We ran DFT (PBEsol) on wurtzite AlN with O on 6.25% of the anion sites and compensating vacancies on 2.08% of the cation sites ((0001) film at -2% biaxial strain, Al47N45O3 cell) (remark: the same calculation in HSE06 missed its lab check) and found that its theoretical band gap (counting any defect levels) is 3.41 eV.
When the step SiI2N(C(CH3)(NCH(CH3)2))(CH(CH3)2)(ad) → MeC(NiPr)2(ad) + SiI2(ad) at the Ni-terminated (100) face of δ-phase Ni2Si (axis convention b < a < c) (iPr-amd: N,N'-diisopropylacetamidinate) is calculated with r²SCAN+rVV10//rev-vdW-DF2 (remark: the same calculation in rev-vdW-DF2 missed its lab check), the activation barrier from the adsorbed reactant is 0.38 eV.